K4CrAgAs2 in Pmma was studied in r²SCAN+rVV10, where its density equals 3.30 g/cm3, its energy above the convex hull of competing phases equals 57 meV per atom and its crystal binding energy relative to isolated atoms equals 2.47 eV per atom.
Within r2SCAN, LaNi2As2 in I4/mmm is found to have a density of 7.78 g/cm3, a crystal binding energy relative to isolated atoms of 4.69 eV per atom and a DOS(E_F) of 0.499 per eV per atom.
Within PBE, Ba2LaAl3 in P6_3/mmc, hexagonal is found to have a density of 4.38 g/cm3, an energy above the convex hull of competing phases of 177 meV per atom, a crystal binding energy relative to isolated atoms of 3.19 eV per atom and a DOS(E_F) of 1.19 per eV per atom.
Li2La2Ti3O10 in I4/mmm was studied in r²SCAN+U, where its density equals 5.04 g/cm3 and its energy above the convex hull of competing phases equals 15 meV per atom.
Nb4NiP in P4/mcc, tetragonal was studied in r2SCAN, where its density equals 8.18 g/cm3, its crystal binding energy relative to isolated atoms equals 6.13 eV per atom and its DOS(E_F) equals 0.73 per eV per atom.
Within r²SCAN+U, Sr2BiFeO6 in P2_1/c, monoclinic is found to have a density of 6.72 g/cm3 and an energy above the convex hull of competing phases of -16 meV per atom.
NaAu3Tl2As2 in R3m, rhombohedral was studied in r²SCAN+rVV10, where its density equals 10.15 g/cm3 and its crystal binding energy relative to isolated atoms equals 3.09 eV per atom.
Within r2SCAN, Co2RhSn3 in Cmmm, orthorhombic is found to have a density of 9.08 g/cm3, an energy above the convex hull of competing phases of 100 meV per atom, a crystal binding energy relative to isolated atoms of 4.22 eV per atom and a DOS(E_F) of 0.34 per eV per atom.
Within r²SCAN+D4, As2O3 in Fdd2, orthorhombic is found to have a density of 3.69 g/cm3. In the lab, As2O3 (phase not stated) shows a density of 3.865 g/cm³ (289 K, specific gravity 60/60 F).
CsRuO3 in P-6m2, hexagonal was studied in r2SCAN, where its density equals 5.20 g/cm3 and its crystal binding energy relative to isolated atoms equals 4.50 eV per atom.
TbAu2Ga7 in I4/mmm, tetragonal was studied in r2SCAN, where its density equals 9.09 g/cm3, its energy above the convex hull of competing phases equals 47 meV per atom and its DOS(E_F) equals 0.26 per eV per atom.
TlLuS2 in R-3m, rhombohedral was studied in r²SCAN+rVV10, where its density equals 7.49 g/cm3, its energy above the convex hull of competing phases equals -44 meV per atom and its crystal binding energy relative to isolated atoms equals 4.96 eV per atom.
RbCaAs in P-6m2, hexagonal was studied in r2SCAN, where its density equals 2.86 g/cm3, its energy above the convex hull of competing phases equals 261 meV per atom and its crystal binding energy relative to isolated atoms equals 2.68 eV per atom.
LiCoF4 in P2_1/c, monoclinic was studied in PBE, where its density equals 3.48 g/cm3, its energy above the convex hull of competing phases equals -3 meV per atom and its crystal binding energy relative to isolated atoms equals 4.06 eV per atom.
NiTeO4 in P2_12_12, orthorhombic was studied in r²SCAN+U, where its density equals 6.44 g/cm3 and its energy above the convex hull of competing phases equals 69 meV per atom.
Y5Co3C8Cl2 in P1 was studied in PBE, where its density equals 4.69 g/cm3, its energy above the convex hull of competing phases equals 47 meV per atom, its crystal binding energy relative to isolated atoms equals 6.28 eV per atom and its DOS(E_F) equals 0.39 per eV per atom.
Within r2SCAN, KCoP in P4/nmm, tetragonal is found to have a density of 2.90 g/cm3, a crystal binding energy relative to isolated atoms of 3.48 eV per atom and a DOS(E_F) of 0.49 per eV per atom.
Within r2SCAN, Y2Co3Si5 in C2/c, monoclinic is found to have a density of 5.62 g/cm3, an energy above the convex hull of competing phases of -11 meV per atom, a crystal binding energy relative to isolated atoms of 5.29 eV per atom and a DOS(E_F) of 0.33 per eV per atom.
MgNi2H6 in P6/mmm, hexagonal was studied in r2SCAN, where its density equals 3.83 g/cm3, its energy above the convex hull of competing phases equals 83 meV per atom, its crystal binding energy relative to isolated atoms equals 2.83 eV per atom and its DOS(E_F) equals 0.17 per eV per atom.
Within r²SCAN+U+rVV10, SrMn2O4 in Ama2, orthorhombic is found to have a density of 5.32 g/cm3 and an energy above the convex hull of competing phases of 37 meV per atom.
Within r2SCAN, Li5AgNb4O8 in R-3m, rhombohedral is found to have a density of 5.74 g/cm3, an energy above the convex hull of competing phases of 27 meV per atom, a crystal binding energy relative to isolated atoms of 5.61 eV per atom and a DOS(E_F) of 0.04 per eV per atom.
Ta2V3CoOs2 in Pm, monoclinic was studied in r2SCAN, where its density equals 13.77 g/cm3, its energy above the convex hull of competing phases equals 118 meV per atom, its crystal binding energy relative to isolated atoms equals 6.59 eV per atom and its DOS(E_F) equals 0.67 per eV per atom.
Within PBE, Sc3Ni4Si2B2 in Immm, orthorhombic is found to have a density of 5.24 g/cm3, an energy above the convex hull of competing phases of 148 meV per atom, a crystal binding energy relative to isolated atoms of 5.47 eV per atom and a DOS(E_F) of 0.55 per eV per atom.
Within PBE, Cs2SnBr6 in Fm-3m, cubic is found to have a density of 4.02 g/cm3, an energy above the convex hull of competing phases of -78 meV per atom and a crystal binding energy relative to isolated atoms of 2.70 eV per atom.
BaPbBiSb in Pmmm, orthorhombic was studied in optB86b-vdW, where its density equals 8.66 g/cm3, its energy above the convex hull of competing phases equals 58 meV per atom and its DOS(E_F) equals 0.62 per eV per atom.
Within r²SCAN+U, Cr2TiO6 in P42/mnm is found to have a density of 4.66 g/cm3 and a DOS(E_F) of 0.191 per eV per atom.
Within r2SCAN, LiFe6P4 in P-6m2, hexagonal is found to have a density of 5.91 g/cm3, a crystal binding energy relative to isolated atoms of 4.30 eV per atom and a DOS(E_F) of 0.45 per eV per atom.
Within r²SCAN+U, Na3VNF5 in P-1, triclinic is found to have a density of 2.34 g/cm3 and an energy above the convex hull of competing phases of 111 meV per atom.
Rb2Hg3Te4 in Ibam was studied in r2SCAN, where its density equals 6.24 g/cm3, its energy above the convex hull of competing phases equals 13 meV per atom and its crystal binding energy relative to isolated atoms equals 1.94 eV per atom.
Within r²SCAN+rVV10, GdFeSi in P4/nmm, tetragonal is found to have a density of 7.32 g/cm3, an energy above the convex hull of competing phases of 47 meV per atom, a crystal binding energy relative to isolated atoms of 5.21 eV per atom and a DOS(E_F) of 0.47 per eV per atom.
Cu3Au-type Pt3In was studied in r2SCAN, where its density equals 17.97 g/cm3, its energy above the convex hull of competing phases equals -38 meV per atom, its crystal binding energy relative to isolated atoms equals 5.29 eV per atom and its DOS(E_F) equals 0.78 per eV per atom. In the lab, it shows a density of 18.33 g/cm³ (yixunite, given as specific gravity).
La2CuAuGa4 in Amm2, orthorhombic was studied in r2SCAN, where its density equals 8.01 g/cm3, its energy above the convex hull of competing phases equals 24 meV per atom, its crystal binding energy relative to isolated atoms equals 4.01 eV per atom and its DOS(E_F) equals 0.53 per eV per atom.